Simulation summary

When KScSn2O6 in Amm2 (at 8 GPa) is calculated with PBE0, the theoretical E<sub>g</sub> (direct) is 5.412 eV.

We ran PBEsol on Cs2Ge2Cl3Br3 in Cm (at 2 GPa) and found that its theoretical E<sub>g</sub> (direct) is 0.160 eV.

We ran B3LYP on orthorhombic FeSb<sub>2</sub>S<sub>4</sub> in Pnma (at a pressure of 3 GPa) (remark: doubtful: the step to a band edge, which was taken from another method's bands, may not hold here) and found that its theoretical E<sub>g</sub> (direct) is 1.976 eV.

When trigonal GeSb<sub>4</sub>Te<sub>7</sub> (ε_[0001] = +1%, uniaxial) is calculated with HSE06@PBE (remark: doubtful: the step to a band edge, which was taken from another method's bands, may not hold here), the theoretical E<sub>g</sub> (direct) is 0.332 eV.

We ran LAK on Mg2Hg3S5 in Imm2 and found that its theoretical E<sub>g</sub> (direct) is 1.403 eV.

We ran PBE0 on cubic NaLaHfTiO<sub>6</sub> in F-43m and found that its theoretical E<sub>g</sub> (direct) is 4.690 eV.

When tetragonal MgFe<sub>2</sub>O<sub>4</sub> in I4<sub>1</sub>/amd (ε_[100] = -2.4%, uniaxial) is calculated with HSE06, the theoretical E<sub>g</sub> (direct) is 2.736 eV and the maximum local spin moment is 4.215 μB. Experimentally, MgFe2O4 (spinel, Fd-3m) has an ordered moment of 3.89 μB (for Fe, Fe3+ on tetrahedral A site, 14 mol% Mg on A sites, neutron diffraction).

We ran PBE+D3 on trigonal Al<sub>3</sub>PAs<sub>2</sub> in P3m1 and found that its theoretical E<sub>g</sub> (direct) is 2.171 eV.

We ran HSE06 on an ultrathin sheet of GeScSbTe<sub>4</sub> (remark: doubtful: the step to a band edge, which was taken from another method's bands, may not hold here) and found that its theoretical E<sub>g</sub> (direct) is 0.201 eV.

We ran PBE on monoclinic SnGeSi<sub>4</sub>O<sub>12</sub> in C2 (biaxial ε<sub>∥</sub> = +2%, (001) plane) and found that its theoretical E<sub>g</sub> (direct) is 3.664 eV.

When t-HfO<sub>2</sub> (biaxial ε<sub>∥</sub> = +2%, (001) plane) is calculated with GW (G₀W₀@PBE), the theoretical E<sub>g</sub> (direct) is 5.866 eV. In experiments on unstrained HfO2 (phase not stated), the smallest direct gap is 5.9 eV.

We ran PBEsol on a sheet of W2S3Se (-0.5% uniaxial strain in its plane, at right angles to a shortest lattice vector) and found that its theoretical E<sub>g</sub> (direct) is 1.852 eV.

We ran mBJ on tetragonal MgLaYO<sub>4</sub> in I4mm (with the lattice vectors of MgLaScO<sub>4</sub>) and found that its theoretical E<sub>g</sub> (direct) is 4.345 eV.

When monoclinic ordered Ge<sub>0.5</sub>Sn<sub>0.5</sub>O<sub>2</sub> in P2<sub>1</sub>/c (biaxial ε<sub>∥</sub> = -0.8%, (001) plane) is calculated with HSE06@PBE, the theoretical E<sub>g</sub> (direct) is 2.558 eV.

When orthorhombic MgPb<sub>2</sub>S<sub>2</sub>Se in Immm (biaxial ε<sub>∥</sub> = -2.4%, (001) plane) is calculated with PBE, the theoretical E<sub>g</sub> (direct) is 1.048 eV.

When orthorhombic AlGa<sub>2</sub>P<sub>3</sub> in Imm2 (at a pressure of 8 GPa) is calculated with TPSS, the theoretical E<sub>g</sub> (direct) is 1.858 eV.